α-quartz O2Si, iridium incorporated on the silicon sublattice (Ir_Si), charge 0, spin 3/2, about C1 symmetry, nucleus: O with 2 Si at 1.61 Å, 3.57 Å from the atom with the most spin
functional: r2SCAN on HSE06 geometries
remark: in a test radical the isotropic part was over 25% off the all-electron value
¹⁷O Fermi contact term: -2.13 MHz
axial component of the ¹⁷O hyperfine tensor, (A∥ − A_iso)/2: -0.44 MHz

m-HfO2, oxygen monovacancy (V_O), charge -1, spin 1/2, on the O site with 4 Hf at a mean 2.20 Å, about C1 symmetry, nucleus: O with 3 Hf at 2.02 to 2.10 Å, 2.08 Å from the atom with the most spin
functional: PBEsol on HSE06 geometries
¹⁷O Fermi contact term: -1.60 MHz
axial component of the ¹⁷O hyperfine tensor, (A∥ − A_iso)/2: -2.53 MHz
¹⁷O CQ: 0.68 MHz
N↑ − N↓ in the atom's Voronoi cell: 0.045 electrons